Within r2SCAN meta-GGA, zinc sulfide in P3m1 (-2% equibiaxial strain in (112̄0)) is found to have a static dielectric constant of 8. When unstrained ZnS (ZnS type) is measured, the static permittivity is 8.3.
barium aluminate in Ama2 was studied in r2SCAN+D4, where its static dielectric constant equals 10.
Within DFT (PBEsol), RbY₂InS₄ (rubidium yttrium indium sulfide) in P6̄m2 (+2% equibiaxial strain in (112̄0)) is found to have a static dielectric constant of 19.
scandium arsenate in Pbcn was studied in r2SCAN meta-GGA, where its static dielectric constant equals 18.